Calculated properties

MACE-MPA-0 (machine-learned potential) predicts that Zr2HfCN2 [P3m1, no. 156] has a shear modulus (Hill average) of 162.2 GPa, a Young's modulus (Hill average) of 402.7 GPa, an elastic constant C11 of 472.5 GPa, an elastic constant C12 of 149.2 GPa, an elastic constant C13 of 163.9 GPa and an elastic constant C33 of 436.9 GPa.
PET-OMAD-S (machine-learned potential) gives HfWO5 [Pmc2_1, no. 26] a shear modulus (Hill average) of 35.74 GPa, a Young's modulus (Hill average) of 84.22 GPa, a Poisson's ratio (Hill average) of 0.178, a longitudinal speed of sound in a polycrystal of 3.831 km/s, a transverse speed of sound in a polycrystal of 2.397 km/s and an elastic Debye temperature of 306.5 K.
PET-OMAD-S (machine-learned potential) predicts that Pd3Li [Pm-3m, no. 221] (in the Pd3Sn lattice) has a shear modulus (Hill average) of 32.55 GPa, a Young's modulus (Hill average) of 83.73 GPa, an elastic constant C11 of 89.71 GPa, an elastic constant C12 of 53.10 GPa, an elastic constant C44 of 47.83 GPa and a Poisson's ratio (Hill average) of 0.286.
r²SCAN predicts that Sn2SbBr [P-6m2, no. 187] (in the Sn2SbCl lattice) (remark: doubtful: differences from other cells or methods may come from unequal k-meshes, smearings or other settings) has a shear modulus (Hill average) of 14.84 GPa, a Young's modulus (Hill average) of 40.17 GPa, an elastic constant C11 of 57.21 GPa, an elastic constant C12 of 35.03 GPa, an elastic constant C13 of 42.05 GPa and an elastic constant C33 of 61.01 GPa.
MACE-MPA-0 (machine-learned potential) predicts that dicalcium germanate [P2_1/c, no. 14] has a shear modulus (Hill average) of 34.40 GPa, a Young's modulus (Hill average) of 88.79 GPa, a Poisson's ratio (Hill average) of 0.290, a longitudinal speed of sound in a polycrystal of 5.815 km/s, a transverse speed of sound in a polycrystal of 3.160 km/s and an elastic Debye temperature of 426.3 K.
GGA-PBE predicts that h-scandium(III) nitride has a shear modulus (Hill average) of 70.12 GPa, a Young's modulus (Hill average) of 183.7 GPa, a Poisson's ratio (Hill average) of 0.310, a longitudinal speed of sound in a polycrystal of 8.387 km/s and a transverse speed of sound in a polycrystal of 4.400 km/s.
GGA-PBEsol predicts that ScAuO2 [R-3m, no. 166] (under an applied pressure of 10 GPa) has a shear modulus (Hill average) of 38.49 GPa, a Young's modulus (Hill average) of 108.3 GPa, an elastic constant C11 of 258.2 GPa, an elastic constant C12 of 111.0 GPa and an elastic constant C13 of 158.7 GPa.
MACE-MPA-0 (machine-learned potential) predicts that CaLaTa2O6 [Fm-3m, no. 225] has a shear modulus (Hill average) of 45.77 GPa, a Young's modulus (Hill average) of 127.7 GPa, an elastic constant C11 of 372.1 GPa, an elastic constant C12 of 119.4 GPa, an elastic constant C44 of 19.40 GPa and a Poisson's ratio (Hill average) of 0.396.
GFN1-xTB (tight binding) gives SnSi2Ge3 [Cc, no. 9] a shear modulus (Hill average) of 34.01 GPa, a Young's modulus (Hill average) of 88.65 GPa, a highest zone-centre vibration of the computed cell of 349.7 cm⁻¹ and an energy relative to the Imm2 order of -2.742 meV/atom.
PET-OMat-S (machine-learned potential) gives RuNiTi2 [P4/mmm, no. 123] a shear modulus (Hill average) of 59.57 GPa, a Young's modulus (Hill average) of 160.5 GPa, an elastic constant C11 of 268.1 GPa, an elastic constant C12 of 127.1 GPa, an elastic constant C13 of 142.8 GPa and an elastic constant C33 of 217.3 GPa.
PET-OMAD-S (machine-learned potential) gives KAg4In6 [P-6m2, no. 187] a shear modulus (Hill average) of 19.59 GPa, a Young's modulus (Hill average) of 52.21 GPa, an elastic constant C11 of 79.74 GPa, an elastic constant C12 of 43.96 GPa, an elastic constant C13 of 37.33 GPa and an elastic constant C33 of 71.63 GPa.
MACE-MPA-0 (machine-learned potential) gives B2 TaMo a shear modulus (Hill average) of 77.36 GPa, a Young's modulus (Hill average) of 211.9 GPa, an elastic constant C11 of 467.6 GPa, an elastic constant C12 of 172.9 GPa, an elastic constant C44 of 48.74 GPa and a Poisson's ratio (Hill average) of 0.370.
GGA-PBE predicts that zinc-blende SiGe [F-43m] has a shear modulus (Hill average) of 55.32 GPa, a Young's modulus (Hill average) of 133.1 GPa and an energy relative to the P3m1 structure of 1.02 meV/atom.
GGA-PBEsol gives Ca2AsH [P4/mmm, no. 123] a shear modulus (Hill average) of 33.39 GPa, a Young's modulus (Hill average) of 80.80 GPa, an elastic constant C11 of 99.76 GPa, an elastic constant C12 of 33.76 GPa, an elastic constant C13 of 11.64 GPa and an elastic constant C33 of 105.1 GPa.
PET-MAD-S 1.6 (machine-learned potential) gives Hf2Zr2CN3 [R-3m, no. 166] a shear modulus (Hill average) of 146.1 GPa, a Young's modulus (Hill average) of 357.2 GPa, an elastic constant C11 of 400.7 GPa, an elastic constant C12 of 107.0 GPa, an elastic constant C13 of 136.9 GPa and an elastic constant C33 of 366.5 GPa.
PET-OMAD-S (machine-learned potential) gives Mg3ZnO4 [Pm-3m, no. 221] a shear modulus (Hill average) of 113.5 GPa, a Young's modulus (Hill average) of 279.3 GPa, an energy relative to the P4/mmm structure of -3.34 meV/atom, a Poisson's ratio (Hill average) of 0.231, a longitudinal speed of sound in a polycrystal of 8.548 km/s and a transverse speed of sound in a polycrystal of 5.059 km/s.
PET-MAD-S 1.6+D3(BJ) (machine-learned potential) predicts that CaZnPI [R3m, no. 160] (remark: doubtful: it relaxed to a cell whose proportions differ from the given one's by over 8%) has a shear modulus (Hill average) of 12.28 GPa, a Young's modulus (Hill average) of 32.90 GPa, an elastic constant C11 of 107.3 GPa, an elastic constant C12 of 24.49 GPa, an elastic constant C13 of 8.85 GPa and an elastic constant C33 of 43.79 GPa.
In the lab, WS2 (P63/mmc) shows a Young's modulus of 302.4 GPa (monolayer). LDA predicts that tungstenite (tungsten(IV) sulfide) [P6_3/mmc, no. 194] has a shear modulus (Hill average) of 55.19 GPa, a Young's modulus (Hill average) of 131.1 GPa, an elastic constant C11 of 272.1 GPa, an elastic constant C12 of 61.04 GPa and an elastic constant C13 of 13.06 GPa.
PBEsol+D3(BJ)-ATM predicts that NaMgSb [P4/nmm, no. 129] (in the NaMgBi lattice) has a shear modulus (Hill average) of 16.54 GPa, a Young's modulus (Hill average) of 40.92 GPa, an elastic constant C11 of 62.61 GPa, an elastic constant C12 of 3.71 GPa and an elastic constant C13 of 12.67 GPa.
PET-OMat-S (machine-learned potential) gives CdMgSSe [Cm, no. 8] a shear modulus (Hill average) of 16.60 GPa, a Young's modulus (Hill average) of 44.76 GPa, a Poisson's ratio (Hill average) of 0.348, a longitudinal speed of sound in a polycrystal of 4.278 km/s, a transverse speed of sound in a polycrystal of 2.067 km/s and an elastic Debye temperature of 232.1 K.
PET-OMat-S (machine-learned potential) predicts that Cu7Ni [Fm-3m, no. 225] has a shear modulus (Hill average) of 55.53 GPa, a Young's modulus (Hill average) of 148.5 GPa, an elastic constant C11 of 190.2 GPa, an elastic constant C12 of 133.1 GPa, an elastic constant C44 of 86.44 GPa and a Poisson's ratio (Hill average) of 0.337.
PET-OMAD-S (machine-learned potential) gives BeCd3Zn3Se7 [R3m, no. 160] a shear modulus (Hill average) of 21.97 GPa, a Young's modulus (Hill average) of 58.44 GPa, an elastic constant C11 of 86.49 GPa, an elastic constant C12 of 39.94 GPa, an elastic constant C13 of 38.68 GPa and an elastic constant C33 of 111.7 GPa.
MACE-MPA-0 (machine-learned potential) gives Ba2PbMoO6 [P4/mmm, no. 123] a shear modulus (Hill average) of 53.35 GPa, a Young's modulus (Hill average) of 135.1 GPa, an elastic constant C11 of 186.5 GPa, an elastic constant C12 of 63.21 GPa, an elastic constant C13 of 50.03 GPa and an elastic constant C33 of 167.8 GPa.
GGA-PBEsol predicts that BaPbHf2O6 [P4/mmm] has a shear modulus (Hill average) of 98.61 GPa, a Young's modulus (Hill average) of 249.5 GPa, an elastic constant C11 of 347.9 GPa, an elastic constant C12 of 93.69 GPa and an elastic constant C13 of 89.54 GPa.
PET-OMAD-S (machine-learned potential) predicts that Ta3NbC3Si [Immm] has a shear modulus (Hill average) of 121.1 GPa, a Young's modulus (Hill average) of 311.9 GPa, a Poisson's ratio (Hill average) of 0.288, a longitudinal speed of sound in a polycrystal of 5.889 km/s, a transverse speed of sound in a polycrystal of 3.213 km/s and an elastic Debye temperature of 461.1 K.
MACE-MPA-0 (machine-learned potential) gives Mg4TiSnO8 [F-43m] a shear modulus (Hill average) of 70.12 GPa, a Young's modulus (Hill average) of 181.1 GPa, an elastic constant C11 of 214.2 GPa, an elastic constant C12 of 110.1 GPa, an elastic constant C44 of 85.57 GPa and a Poisson's ratio (Hill average) of 0.292.
PET-OMat-S (machine-learned potential) gives L12 ScIr3 [Pm-3m, no. 221] a shear modulus (Hill average) of 106.0 GPa, a Young's modulus (Hill average) of 273.9 GPa, an elastic constant C11 of 309.6 GPa, an elastic constant C12 of 173.6 GPa, an elastic constant C44 of 142.8 GPa and a Poisson's ratio (Hill average) of 0.291.
MACE-MPA-0 (machine-learned potential) gives HfTi3Al2C2 [P3m1] a shear modulus (Hill average) of 84.31 GPa, a Young's modulus (Hill average) of 209.2 GPa, an elastic constant C11 of 256.1 GPa, an elastic constant C12 of 90.14 GPa, an elastic constant C13 of 72.97 GPa and an elastic constant C33 of 229.5 GPa.
MACE-MPA-0+D3(BJ) (machine-learned potential) gives Mg2SnSiO6 [R3, no. 146] a shear modulus (Hill average) of 93.01 GPa, a Young's modulus (Hill average) of 235.2 GPa, an elastic constant C11 of 337.0 GPa, an elastic constant C12 of 129.5 GPa, an elastic constant C13 of 75.19 GPa and an elastic constant C33 of 279.3 GPa.
GGA-PBEsol predicts that Ga2Al4SbAs5 [P3m1, no. 156] (remark: doubtful) has a shear modulus (Hill average) of 28.35 GPa, a Young's modulus (Hill average) of 74.33 GPa, an elastic constant C11 of 102.0 GPa, an elastic constant C12 of 60.79 GPa, an elastic constant C13 of 31.16 GPa and an elastic constant C33 of 139.5 GPa.
PET-OMAD-S (machine-learned potential) predicts that ZrSi5Ge5C [Cm, no. 8] has a shear modulus (Hill average) of 31.90 GPa, a Young's modulus (Hill average) of 85.19 GPa, a Poisson's ratio (Hill average) of 0.336, a longitudinal speed of sound in a polycrystal of 5.548 km/s, a transverse speed of sound in a polycrystal of 2.761 km/s and an elastic Debye temperature of 339.4 K.
PET-OMAD-S (machine-learned potential) predicts that rock-salt ScBi [Fm-3m] has a shear modulus (Hill average) of 35.04 GPa, a Young's modulus (Hill average) of 87.70 GPa, an elastic constant C11 of 146.4 GPa, an elastic constant C12 of 15.00 GPa and an elastic constant C44 of 22.37 GPa.